We ran r2SCAN+rVV10 on the etch step (*Si)2(*SiCl)Si• + HBr(g) → (*Si)2(*SiCl)SiBr + H(g) (the dangling bond taking Br from HBr) on mono-Cl-terminated Si(100)-(2×1) (one Cl bonded to each dimer atom) (simulation cell with a 1.18 nm² cross-section parallel to the surface) (remark: not checked against measurements) and found that its initial-state adsorption energy E_ads (negative values indicate binding) is -0.25 eV, its E_rxn, isolated reactants to isolated products is 0.31 eV, its reaction energy with products still adsorbed, relative to the separated reactants is 0.24 eV and its desorption energy (E_des) of the gas-phase product is 0.08 eV.
We ran r2SCAN+rVV10 on the reaction O-Mo(NMe2)3* + H2O → O-Mo(NMe2)2(OH)* + HNMe2 (co-reactant's ligand exchange; following O-H* + Mo(NMe2)4 → O-Mo(NMe2)3* + HNMe2; the grafted Mo is bonded to one O of the surface) on α-cristobalite SiO2(101) with single silanols (one OH per surface Si) at 4.9 per nm² (cell cross-section 1.63 nm² parallel to the surface) (remark: not checked against measurements) and found that its binding energy before reaction (negative if bound) is -0.67 eV and its energy of reaction between isolated reactants and isolated products is 0.10 eV.
We ran RPBE//r2SCAN+rVV10 on the reaction BH3(g) → BH2* + H* (dissociative adsorption; BH2 goes to the Ge atom and H to the Si atom) at the two atoms of one dimer (bare Si and bare Ge) on otherwise H-covered Si(001)-2×1 (2.36 nm² cell) (remark: not checked against measurements) and found that its binding energy before reaction (negative if bound) is -1.41 eV.
We ran r2SCAN+rVV10 on the etch step (*Ge)2(*GeH)GeH + H2O(g) → (*Ge)2(*GeH)Ge(OH) + H2(g) (H2O replacing H) on Ge(100)-(2×1), with one H on each dimer atom (1.28 nm² cell) (remark: not checked against measurements) and found that its binding energy of the reactant to the surface (negative if bound) is -0.26 eV, its E(separated products) − E(separated reactants) is -0.01 eV, its relative energy of the adsorbed product state (separated reactants = 0) is -0.06 eV and its desorption energy of the gas-phase product is 0.06 eV.